Computed values

| formula | symmetry | method | lowest Γ-point phonon frequency excluding acoustic modes (imaginary reported as negative) [cm⁻¹] | mean high-frequency relative permittivity | orientationally averaged refractive index in the long-wavelength limit |
|---|---|---|---|---|---|
| Sc2SnO5 | Cmc21 | DFT-PBEsol | -125.2 | 5.035 | 2.244 |